Simulation summary

Ta₂Pt (space group I4/mcm) by rSCAN (remark: doubtful: it includes the strain energy of another functional's geometry) -> heat of formation -0.46 eV atom⁻¹